According to r2SCAN+rVV10 with independent particles and r2SCAN+rVV10's gap, where absorption reaches 1 per μm, GeSeS (No. 59) (remark: by direct transitions alone, 0.83 eV above the indirect gap) has an absorption onset (α = 1 μm⁻¹) of 1.25 eV.
According to r2SCAN with independent particles and HSE06's gap, where absorption reaches 1 per μm, SrZnO2 (No. 63) (remark: by direct transitions alone, 1.13 eV above the indirect gap) has an absorption onset (α = 1 μm⁻¹) of 3.79 eV.
According to r2SCAN+rVV10 with independent particles and HSE06's gap, where absorption reaches 1 per μm, InGa3Se4 (No. 160) (gap: HSE06, wavelength: 589, thickness: 500) has an absorption onset (α = 1 μm⁻¹) of 1.76 eV.
At the r2SCAN with independent particles and HSE06's gap, where absorption reaches 1 per μm level, SeIBr (No. 8) (gap: HSE06, wavelength: 589, thickness: 500) shows an absorption onset (α = 1 μm⁻¹) of 1.52 eV.
According to r2SCAN with independent particles and HSE06's gap, where absorption reaches 1 per μm, alpha-CuGaO2 (remark: by direct transitions alone, 2.00 eV above the indirect gap) has an absorption onset (α = 1 μm⁻¹) of 4.45 eV.
According to r2SCAN+D4 with independent particles and HSE06's gap, where absorption reaches 1 per μm, NbOBr2 (No. 5) (gap: HSE06, wavelength: 435, thickness: 500) (remark: by direct transitions alone, 0.31 eV above the indirect gap) has an absorption onset (α = 1 μm⁻¹) of 2.12 eV.
According to r2SCAN with independent particles and HSE06's gap, where absorption reaches 1 per μm, Na2C2 (No. 142) (remark: by direct transitions alone, 0.49 eV above the indirect gap) has an absorption onset (α = 1 μm⁻¹) of 5.17 eV.
According to r2SCAN+rVV10 with independent particles and HSE06's gap, where absorption reaches 1 per μm, SbAsP2 (No. 8) has an absorption onset (α = 1 μm⁻¹) of 0.60 eV.
At the r2SCAN+rVV10 with independent particles and HSE06's gap, where absorption reaches 1 per μm level, Na2PdC2 (No. 164) (remark: by direct transitions alone, 0.47 eV above the indirect gap) shows an absorption onset (α = 1 μm⁻¹) of 1.93 eV.
At the r2SCAN+rVV10 with independent particles and HSE06's gap, where absorption reaches 1 per μm level, LiCuCO3 (Cmcm) (remark: 1.02 eV above the gap) shows an absorption onset (α = 1 μm⁻¹) of 3.73 eV.
At the r2SCAN+rVV10 with independent particles and r2SCAN+rVV10's gap, where absorption reaches 1 per μm level, Ga2TeSe2 (No. 9) (remark: by direct transitions alone, 0.18 eV above the indirect gap) shows an absorption onset (α = 1 μm⁻¹) of 1.73 eV.
At the an independent-particle absorption spectrum (r2SCAN, shifted to HSE06's gap) level, AlBO3 (R-3c) shows an absorption onset (α = 1 μm⁻¹) of 7.22 eV, an IPA optical dielectric constant of 3.73, a long-wavelength birefringence in the independent-particle approximation of 0.021, a n(0) (IPA) of 1.93, a birefringence at 589 nm (if below the direct band gap) of 0.023 and a refractive index n at 589 nm (below the direct band gap) of 1.95.
At the r2SCAN+rVV10 with independent particles and r2SCAN+rVV10's gap, where absorption reaches 1 per μm level, vacancy-ordered double perovskite Cs2SnI6 shows an absorption onset (α = 1 μm⁻¹) of 0.77 eV.
According to r2SCAN+rVV10 with independent particles and HSE06's gap, where absorption reaches 1 per μm, K2SrP6 (No. 191) (remark: by direct transitions alone, 1.16 eV above the indirect gap) has an absorption onset (α = 1 μm⁻¹) of 2.44 eV.
At the r2SCAN+rVV10 with independent particles and HSE06's gap, where absorption reaches 1 per μm level, CsZnSb (No. 194) (remark: by direct transitions alone, 0.13 eV above the indirect gap) shows an absorption onset (α = 1 μm⁻¹) of 1.25 eV.
At the r2SCAN+rVV10 with independent particles and HSE06's gap, where absorption reaches 1 per μm level, β-BaCu2S2 shows an absorption onset (α = 1 μm⁻¹) of 1.42 eV.